Computed values

Formula & Case & Method & Remark & Activation barrier from the separately adsorbed reactants [eV] \\
\hline
the reaction H2* + Cl* → HCl* + H* on Ru(0001) precovered with 6.9 Cl per nm² & 1.02 nm² cell & rev-vdW-DF2 & this method missed its lab check on clean surfaces' barriers & 1.04 \\
MoF* + H* → Mo* + HF* on Mo(321) & - & r2SCAN+rVV10//rev-vdW-DF2 & the same calculation in rev-vdW-DF2 missed its lab check & 2.37 \\
reaction Rh(CH2CHCH2)(CO)2* + O* → Rh(CH2CHCH2)(CO)* + CO2* on the Rh(111) surface & - & r2SCAN+rVV10//rev-vdW-DF2 & the same calculation in rev-vdW-DF2 missed its lab check; the path may rise further; only an estimate, as no saddle converged; the slab's lower magnetic state isn't used & 1.83 \\
reaction H2O* + Cl* → HCl* + OH* on the Ir(111) surface & - & r2SCAN+rVV10//rev-vdW-DF2 & the same calculation in rev-vdW-DF2 missed its lab check & 1.64 \\